Simulation summary

rutile MgF2 (P4_2/mnm), S_F defect, 1 in 16 by DFT (PBEsol) -> total spin magnetic moment of the cell 1 Bohr magnetons, maximum site-projected spin moment 0.516 Bohr magnetons
ScInN2 (P4/mmm), (110) surface, 11.5 Å film by HSE06 hybrid DFT (remark: doubtful: the step to a band edge, which was taken from another method's bands, may not hold here) -> calculated lowest direct band-gap energy E_dir 1.396 eV